DFT results

ordered Zn0.1Cd0.1Hg0.8S0.4Se0.6 (C222) by SevenNet-l3i5+D3(BJ) (machine-learned potential) => ΔH_f -0.30 eV atom⁻¹
InAu3 (Fm-3m) by rSCAN (remark: doubtful: it includes the strain energy of another functional's geometry) => ΔH_f -0.11 eV atom⁻¹